Calculated properties

When LaPtAu2 (C2/c, No. 15) is calculated with MACE-MPA-0 (machine-learned potential), the atomic volume is 22.2 Å³/atom.
When SbSO (I4/mmm, No. 139) (P = 2 GPa) is calculated with DFT-HSE06 (remark: doubtful), the calculated minimum vertical band gap is 1.374 eV.
When C6H6O7 (P212121) (at 0.5 GPa) is calculated with r2SCAN+D3(BJ) (remark: doubtful), the orientationally averaged effective hole mass (harmonic average) is 7.510 m_0.
We ran HSE06+BSE on ordered Ba0.5Sr0.5ZrO3 (R3m, No. 160) and found that its n_BSE(589 nm) is 2.203.
We ran DFT-PBEsol on CaC4O4 (calcium squarate) (I4_1/amd, No. 141) (+1.6% strain along the [100] axis, no transverse cell relaxation) (remark: doubtful) and found that its orientationally averaged effective hole mass (harmonic average) is 2.885 m_0.
We ran SevenNet-0 (machine-learned potential) on TiNb2Ru4Al (R-3m, No. 166) ((0001) plane strained biaxially by -2%) and found that its atomic volume is 15.0 Å³/atom.
When Na2AuBi3ZrS8 (C2/m, No. 12) is calculated with DFT-HSE06, the atomic volume is 24.7 Å³/atom.
When ZnIn2Se4 (zinc indium selenide) (R3m, No. 160) ((0001) plane strained biaxially by +1%) is calculated with SevenNet-0+D3(BJ) (machine-learned potential), the energy relative to the unstrained structure is 1.232 meV atom⁻¹ and the average in-plane stress (σ_xx + σ_yy)/2 (tensile > 0) is 0.737 GPa.
We ran DFT-HSE06 on MnAu2In (Pmmm, No. 47) (remark: doubtful: it includes the strain energy of another functional's geometry) and found that its ΔH_f is -0.24 eV/atom.
When BaLaCuS2Se (Cmcm, No. 63) ((100) plane strained biaxially by -1.5%) is calculated with DFT-PBEsol, the atomic volume is 25.1 Å³/atom.
We ran DFT-HSE06 on NpAsTe (P4/nmm, No. 129) and found that its near-Fermi-level density of states (DOS, window half-width ≈ 0.2 eV) is 0.606 states/eV per atom, its spin polarisation in the vicinity of the Fermi level is 76.36 % and its maximum local spin moment is 3.321 μB.
When RuCu6Pd2 (Immm, No. 71) is calculated with DFT-PBEsol (remark: doubtful), the ΔH_f is 0.05 eV/atom.